First-principles data

We ran ωB97X-D3(BJ) on the gas-phase conversion of CoCl2 to Co(HCOO)Cl via protonolysis by HCOOH with release of HCl and found that its Co-Cl distance (reacting bond in the first reactant) is 2.09 Å, its Co-Cl Mayer bond order (reacting bond in the first reactant) is 1.13, its Hirshfeld charge on the Co in the first reactant is 0.44 e, its H-O distance (reacting bond in the second reactant) is 0.97 Å and its H-O Mayer bond order (reacting bond in the second reactant) is 0.95.